First-principles data

the reaction Co(EtCp)2(g) + 4 SiH3Cl(g) → CoSi2(s) + 2 cyclo[C(CHCH3)CHCHCHCH](g) + 2 SiCl2(g) + 7 H2(g) was studied in ωB97M-V with measured sublimation enthalpies and rev-vdW-DF2's formation energy of the solid (remark: this method missed its lab check), where its reaction enthalpy ΔH at T = 298 K equals 2.66 eV.
the reaction Ni(CH2CHCH2)2(g) + SiH3N(CH3)2(g) → NiSi(s) + 2 CH3CHCH2(g) + HN(CH3)2(g) was studied in ωB97M-V with measured sublimation enthalpies and rev-vdW-DF2's formation energy of the solid (remark: this method missed its lab check), where its reaction enthalpy ΔH at T = 298 K equals -3.12 eV.
Within ωB97M(2) with measured sublimation enthalpies, the reaction 4 MoOCl3(g) + 8 HCOOH(g) → Mo(s) + 3 MoCl4(g) + 8 CO2(g) + 4 H2(g) + 4 H2O(g) (remark: the same calculation in ωB97M-V missed its lab check) is found to have a reaction enthalpy ΔH at T = 298 K of -1.31 eV.
the reaction Ni(CH2CHCH2)Cp(g) + 2 SiH4(g) → NiSi2(s) + 4 C2H2(g) + 5 H2(g) was studied in ωB97M-V with measured sublimation enthalpies and rev-vdW-DF2's formation energy of the solid (remark: this method missed its lab check), where its reaction enthalpy ΔH at T = 298 K equals 5.37 eV.
Within CCSD(T) with measured sublimation enthalpies, the reaction Rh(MeCp)(chd)(g) + 6 (CH3)2NNH2(g) → Rh(s) + C6H6(g) + 6 CH3NCH2(g) + 6 HCN(g) + 21/2 H2(g) (chd: 1,3-cyclohexadiene) is found to have a reaction enthalpy ΔH at T = 298 K of 6.81 eV.
Within ωB97M-V with measured sublimation enthalpies, the reaction Ru(CH2CHCHCH2)(PhEt)(g) + 24 H2O(g) → Ru(s) + 12 CO2(g) + 32 H2(g) (PhEt: ethylbenzene) (remark: this method missed its lab check) is found to have a reaction enthalpy ΔH at T = 298 K of 9.42 eV.
the reaction TaCp(CO)4(g) + 9/2 [Al(CH3)2Cl]2(g) + 5 H2(g) → Al3Ta(s) + 6 Al(CH3)3(g) + CpH(g) + 4 CO(g) + 9 HCl(g) was studied in CCSD(T) with measured sublimation enthalpies and rev-vdW-DF2's formation energy of the solid, where its reaction enthalpy ΔH at T = 298 K equals 18.05 eV.
the reaction 1/2 [IrCl3]2(g) + 1/2 SiH3N(CH3)2(g) → Ir(s) + 1/2 SiHCl3(g) + 1/2 CH3NCH2(g) + 3/2 HCl(g) was studied in ωB97M-V with measured sublimation enthalpies (remark: this method missed its lab check), where its reaction enthalpy ΔH at T = 298 K equals -3.01 eV.
the reaction Ir(acac)(CO)2(g) + Al(CH3)3(g) → IrAl(s) + CH3C(O)CHCCH2(g) + 2/3 CH3CCH(g) + 3 CO(g) + 11/3 H2(g) (acac: acetylacetonate) was studied in ωB97M-V with measured sublimation enthalpies and rev-vdW-DF2's formation energy of the solid (remark: this method missed its lab check), where its reaction enthalpy ΔH at T = 298 K equals 3.87 eV.
the reaction MoO2Cl2(g) + 5 SiH2I2(g) → MoSi2(s) + SiCl2(g) + 2 SiO(g) + 5 H2(g) + 10 I(g) was studied in ωB97M(2) with measured sublimation enthalpies and rev-vdW-DF2's formation energy of the solid (remark: the same calculation in ωB97M-V missed its lab check), where its reaction enthalpy ΔH at T = 298 K equals 18.16 eV.
Within ωB97M-V with measured sublimation enthalpies and rev-vdW-DF2's formation energy of the solid, the reaction 6 Al(C2H5)3(g) + 1/2 [ScI3]2(g) → Al3Sc(s) + 3 Al(C2H5)2I(g) + 12 C2H4(g) + 6 H2(g) (remark: this method missed its lab check) is found to have a reaction enthalpy ΔH at T = 298 K of 9.49 eV.
Within ωB97M-V with measured sublimation enthalpies and rev-vdW-DF2's formation energy of the solid, the reaction Ru(chd)(CO)3(g) + SiHCl3(g) → RuSi(s) + C6H6(g) + 3 CO(g) + 3 HCl(g) (chd: 1,3-cyclohexadiene) (remark: this method missed its lab check) is found to have a reaction enthalpy ΔH at T = 298 K of 2.12 eV.
Within ωB97M(2) with measured sublimation enthalpies and rev-vdW-DF2's formation energy of the solid, the reaction 3 Ir(CH2CHCH2)(CO)3(g) + 5 SiH4(g) → Ir3Si5(s) + 3 CH3CHCH2(g) + 9 CO(g) + 17/2 H2(g) (remark: the same calculation in ωB97M-V missed its lab check) is found to have a reaction enthalpy ΔH at T = 298 K of -1.56 eV.
Within CCSD(T) with measured sublimation enthalpies and rev-vdW-DF2's formation energy of the solid, the reaction Ti(CH3)2Cp2(g) + 7 AlH3(N(CH3)3)(g) → Al3Ti(s) + 2 AlCp(g) + 2 AlH2(CH3)(g) + 7 N(CH3)3(g) + 17/2 H2(g) is found to have a reaction enthalpy ΔH at T = 298 K of 4.40 eV.